* HF-induced splitting of the Si–N bond in a water-solvated silicon nitride cluster (Si(NHSiH₃)F₂-NHSiH₃), 3 further explicit waters, etchant at 1 mol/L, associative path: r2SCAN-D4/SMD//B3LYP-D4 (remark: this method missed its lab check; the change with temperature is unreliable; ωB97M-V's Si-N barriers are far below those from measured etch rates) log10 of the pseudo-first-order Eyring rate constant per bond in s⁻¹ at 80 °C and 1 mol/L etchant 6.4
* activated complex for hydrogen diffusion into the aluminum-terminated (110) face of Al₃Ta, the most weakly bound atom of an adsorbed layer of 10.0 H atoms/nm² (7 per cell), with the others left on the surface, between its most stable site on the surface and that up to 2.15 Å deep: rev-vdW-DF2 largest atomic displacement in the host lattice caused by all the cell's hydrogen atoms together 0.63 Å, host-lattice strain energy per cell due to all H atoms 1.01 eV
* wz-AlN with a cation-site Lu concentration of 33.3%, (0001) film at +2% biaxial strain, one quasi-random Al32Lu16N48 cell, single domain: r2SCAN+rVV10 (remark: this method missed its lab check) effective d33 of a film clamped by its substrate, along the film normal 13.58 pm/V
* the reaction 1/2 AlH3(N(CH3)3)(g) + 1/2 [IrCl3]2(g) → Ir(s) + 1/2 AlCl3(g) + 1/2 N(CH3)3(g) + 3/2 HCl(g): r2SCAN+rVV10//rev-vdW-DF2 (remark: this method missed its lab check, putting depositions too far uphill) reaction energy (electronic) -3.56 eV, reaction free energy at 200 °C with each gas at 1 bar -4.54 eV, reaction free energy at 300 °C with each gas at 1 bar -4.74 eV, reaction free energy at 400 °C with each gas at 1 bar -4.93 eV
* gas-phase dissociative electron attachment e⁻ + WCl5(NHMe) → WCl5 + NHMe⁻: B2GP-PLYP-D3(BJ)//ωB97X-D3(BJ) (remark: not checked against measurements) Eth (thermochemical, 0 K) 2.17 eV
* reaction Al(C2H5)3* → Al(C2H5)2* + C2H5* on Al-terminated θ-CuAl2(001) precovered with 15.7 Al per nm², 1.46 nm² cell: optB88-vdW//rev-vdW-DF2 (remark: the same calculation in rev-vdW-DF2 missed its lab check on clean surfaces' barriers; the surface itself rearranges; no saddle, as the path falls straight to the products) Ea along the proposed path (from the adsorbed reactant) 0.09 eV, highest energy on the proposed pathway, relative to the vapor-phase reactant -1.15 eV
* gas-phase reaction e + TeO(OH) → OH⁺ + TeO + 2e: B2GP-PLYP-D3(BJ)//ωB97X-D3(BJ) (remark: not checked against measurements) Eth (thermochemical, 0 K) 15.58 eV
* ordered GeSe₀.₇₅S₀.₂₅ (P-1, No. 2), Cl interstitial (Clᵢ), an ordered alloy: r2SCAN+rVV10 with HSE06 band edges (remark: a lower state may be missing) transition level (+1/−1) above Ev 0.59 eV, transition level (+1/−1) below Ec 0.86 eV
* substrate-free ZrO₂ film with a thickness of 6 cation layers, cut parallel to the (001) plane of the polar Pca21 crystal, polar axis c, 1×2 cell, with 3 × (F⁻ added on the positive face and O replaced by F on the negative face) per 53 Å² cell: r2SCAN+rVV10 (remark: not checked against measurements; the k-mesh can miss a band edge) bulk-referenced electron affinity (positive polarization face) 3.14 eV, EA (bulk band edge, negative polar face) 3.44 eV
* an adlayer of CH on Si/Ti-terminated Ti5Si3(0001), 1.44 nm² cell: r2SCAN+rVV10//rev-vdW-DF2 (remark: not checked against measurements; at best metastable in rev-vdW-DF2; run without spin, with rev-vdW-DF2's change with spin added; the program warned about an electronic state) average formation energy per adsorbate at a coverage of 10.4 nm⁻², relative to gas-phase CH₄ and H₂ 1.39 eV
* reactant complex of the gas-phase ligand exchange ScCp3 + Al(CH3)3 → Sc(CH3)Cp2 + Al(CH3)2Cp, singlet: ωB97X-D3(BJ) scissile Sc–C bond distance 2.54 Å, Sc-C Mayer bond order (bond broken by the reaction) 1.44, scissile Al–C bond distance 1.96 Å, Al-C Mayer bond order (bond broken by the reaction) 1.06, Sc–C distance (bond formed in the reaction) 5.57 Å, MBO of the Sc–C bond that forms in the reaction 0.00
* Al3 Os2 (I4/mmm, No. 139), Os_Al antisite paired with an Al interstitial, lowest such form found: DFT-r2SCAN relaxation volume in a 125-site supercell 26.7 Å3, m_Os (antisite) 0.64 μB
* reaction NH₃* + I* → NH₂* + HI* on the Al/Sc-terminated Al₃Sc(111) surface: RPBE//rev-vdW-DF2 reaction barrier referenced to the separately adsorbed reactants 1.74 eV
* Zn and Sn co-doped wurtzite AlN (25% and 25% of cation sites, respectively), stress-free, one quasi-random Al24Zn12Sn12N48 cell: DFT-HSE06 (remark: this method missed its lab check) calculated band gap Eg (counting any defect levels) 1.81 eV
* gas-phase dipolar dissociation e⁻ + Co(CO)(NO)(N₂) → Co(NO)(N₂)⁻ + CO⁺ + e⁻: PBE0-D3(BJ)//ωB97X-D3(BJ) (remark: not checked against measurements) Eth (thermochemical, 0 K) 14.16 eV
* wurtzite GaN carrying Mg on the cation sublattice at 8.33% site occupancy and O on the anion sublattice at 8.33% site occupancy, stress-free, one quasi-random Ga44Mg4N44O4 cell, lowest unconstrained path found for polarization reversal in 48 formula units: DFT (LDA) (remark: not checked against measurements) energy barrier for polarization reversal 108.6 meV per formula unit